DFT results

rev-vdW-DF2 run on the reaction CH3CH2CH* → CH3CH2C* + H* on Si-terminated C54-TiSi2(111) (remark: this method missed its lab check) finished: reaction barrier measured from the adsorbed reactant = 0.59 eV
optB88-vdW//rev-vdW-DF2 run on formation of cyclo[CH2CH2CH2CH2CH2CH]* and H* from cyclo[CH2CH2CH2CH2CH2CH2]* on the Ir(211) facet (remark: the same calculation in rev-vdW-DF2 missed its lab check) finished: reaction barrier measured from the adsorbed reactant = 0.39 eV, E_TS relative to the gas-phase reactant = -0.52 eV
r²SCAN+rVV10//rev-vdW-DF2 run on C2H2_ad → 2 CH_ad on Al/Ir-terminated IrAl(110) (remark: the same calculation in rev-vdW-DF2 missed its lab check) finished: reaction barrier measured from the adsorbed reactant = 2.07 eV, E_TS relative to the gas-phase reactant = -1.03 eV
optB88-vdW//rev-vdW-DF2 run on the reaction Co(Me-amd)2* → Co(CH3NC(CH3)NCH2)(Me-amd)* + H* on Co/Si-terminated CoSi(100) precovered with 6.4 Cl per nm², 1.56 nm² cell, Me-amd: N,N'-dimethylacetamidinate (remark: the same calculation in rev-vdW-DF2 missed its lab check on clean surfaces' barriers) finished: reaction barrier measured from the adsorbed reactant = 1.26 eV, E_TS relative to the gas-phase reactant = -1.38 eV
RPBE//rev-vdW-DF2 run on the reaction CCCC* → 2 C2* on Si-terminated PtSi(011) (axes b < a < c) finished: reaction barrier measured from the adsorbed reactant = 3.30 eV
r²SCAN+rVV10//rev-vdW-DF2 run on Si3H8* → SiH3SiH2* + SiH3* on Si-terminated IrSi(011) (lattice parameters b < a < c) (remark: the same calculation in rev-vdW-DF2 missed its lab check; it probably has a faster way to split; only an estimate, as no saddle converged; the top lies below the separated reactants or products) finished: reaction barrier measured from the adsorbed reactant = -0.16 eV, E_TS relative to the gas-phase reactant = -0.86 eV
RPBE//rev-vdW-DF2 run on the reaction SiBrI2* → SiI2* + Br* on Si-terminated TaSi2(10-12) finished: reaction barrier measured from the adsorbed reactant = 0.28 eV
optB88-vdW//rev-vdW-DF2 run on reaction TiCpN* → TiN* + (Cp)* on N/Ti-terminated TiN(100) (remark: the same calculation in rev-vdW-DF2 missed its lab check) finished: reaction barrier measured from the adsorbed reactant = 1.55 eV
optB88-vdW//rev-vdW-DF2 run on reaction Ni(CH3NC(CH2)NCH3)(Me-amd)* → Ni(Me-amd)* + CH3NC(CH2)NCH3* on Si-terminated NiSi2(111), Me-amd: N,N'-dimethylacetamidinate (remark: the same calculation in rev-vdW-DF2 missed its lab check) finished: reaction barrier measured from the adsorbed reactant = 0.20 eV
RPBE//rev-vdW-DF2 run on loss of one O atom from adsorbed CH3O to the Al/Ni-terminated NiAl(110) surface, leaving CH3* and O* finished: reaction barrier measured from the adsorbed reactant = 1.50 eV
optB88-vdW//rev-vdW-DF2 run on the reaction (Cp)* → CHCHCHCHCH* on W(110) (remark: the same calculation in rev-vdW-DF2 missed its lab check) finished: reaction barrier measured from the adsorbed reactant = 0.50 eV
optB88-vdW//rev-vdW-DF2 run on SiF2N(CH3)2* → N(CH3)2* + SiF2* on Si-terminated RhSi(011) (MnP type, lattice parameters b < a < c) (remark: the same calculation in rev-vdW-DF2 missed its lab check) finished: reaction barrier measured from the adsorbed reactant = 0.51 eV
rev-vdW-DF2 run on the reaction Ru(CH3C(CH)C(CH2)CH3)* → Ru* + CH3C(CH)C(CH2)CH3* on Ru/Si-terminated CsCl-type RuSi(110) (remark: this method missed its lab check; a much lower path may exist; an earlier saddle may be higher; only an estimate, as no saddle converged) finished: reaction barrier measured from the adsorbed reactant = 1.76 eV
optB88-vdW//rev-vdW-DF2 run on dissociation of Ta(NH3)Br3* into Ta(NH2)Br3* and H* on N-terminated ε-TaN(10-11) (remark: the same calculation in rev-vdW-DF2 missed its lab check) finished: reaction barrier measured from the adsorbed reactant = 1.00 eV
RPBE//rev-vdW-DF2 run on process Mo(NH2)Br(a) → Mo(HBr)(NH)(a) on a β-Mo2N(001) slab terminated by Mo/N (remark: the program warned about an electronic state; only an estimate, as no saddle converged) finished: reaction barrier measured from the adsorbed reactant = 2.55 eV
optB88-vdW//rev-vdW-DF2 run on reaction PhEt* → cyclo[C(CHCH3)CHCHCHCHCH]* + H* on Ru(10-11), PhEt: ethylbenzene (remark: the same calculation in rev-vdW-DF2 missed its lab check) finished: reaction barrier measured from the adsorbed reactant = 0.17 eV, E_TS relative to the gas-phase reactant = -2.38 eV
RPBE//rev-vdW-DF2 run on splitting of surface-bound BOC(CH3)(CHC(CH3)(O)) into surface-bound acac and one B adatom on the (211) face of Rh, acac: acetylacetonate finished: reaction barrier measured from the adsorbed reactant = 0.80 eV
RPBE//rev-vdW-DF2 run on the reaction CH3C(CH2)CH3* → CH3C(CH2)CH2* + H* on Si-terminated tetragonal MoSi2(112) finished: reaction barrier measured from the adsorbed reactant = 0.53 eV, E_TS relative to the gas-phase reactant = 0.30 eV
r²SCAN+rVV10//rev-vdW-DF2 run on loss of one H atom from adsorbed CH3N to the Mo(111) surface, leaving CH2N* and H* (remark: the same calculation in rev-vdW-DF2 missed its lab check) finished: reaction barrier measured from the adsorbed reactant = 0.46 eV
r²SCAN+rVV10//rev-vdW-DF2 run on loss of one H atom from adsorbed CH3C(O)CHC(CH2)O to the Ni(111) surface, leaving CH2C(O)CHC(CH2)O* and H* (remark: the same calculation in rev-vdW-DF2 missed its lab check) finished: reaction barrier measured from the adsorbed reactant = 0.77 eV
RPBE//rev-vdW-DF2 run on SiF2I2* dissociation to SiFI2* + F* on Ni-terminated δ-Ni2Si(100) (cell axes ordered b < a < c) (remark: the path may rise further; only an estimate, as no saddle converged; further bonds break past the saddle) finished: reaction barrier measured from the adsorbed reactant = 0.33 eV, E_TS relative to the gas-phase reactant = -0.12 eV
optB88-vdW//rev-vdW-DF2 run on H atom transfer from adsorbed Co(CH2CHCH2) to the Si-terminated CoSi2(111) surface, leaving Co(CH2CHCH)* (remark: the same calculation in rev-vdW-DF2 missed its lab check) finished: reaction barrier measured from the adsorbed reactant = 1.31 eV
optB88-vdW//rev-vdW-DF2 run on reaction Al(CH3)Br2* → AlBr2* + CH3* on Al-terminated γ-TiAl(110) (remark: the same calculation in rev-vdW-DF2 missed its lab check) finished: reaction barrier measured from the adsorbed reactant = 0.34 eV, E_TS relative to the gas-phase reactant = -1.46 eV
RPBE//rev-vdW-DF2 run on the reaction AlHF2* → AlHF* + F* on Al/Rh-terminated RhAl(110) finished: reaction barrier measured from the adsorbed reactant = 1.10 eV, E_TS relative to the gas-phase reactant = -0.93 eV